1. rhombohedral PbSi<sub>3</sub>CGe<sub>3</sub> in R3m, at a pressure of 1.5 GPa: PBEsol DOS within ~0.2 eV of E<sub>F</sub> 0.263 states/eV per atom
2. AuCl in Fm-3m: PBEsol DOS within ~0.2 eV of E<sub>F</sub> 0.333 states/eV per atom, Fermi velocity averaged over the Fermi surface 3.847 10⁵ m/s
3. IrPt3GeSi3 in Pm: revPBE DOS within ~0.2 eV of E<sub>F</sub> 0.258 states/eV per atom
4. NaCl-type InSb: LDA DOS within ~0.2 eV of E<sub>F</sub> 0.643 states/eV per atom, Fermi velocity averaged over the Fermi surface 9.959 10⁵ m/s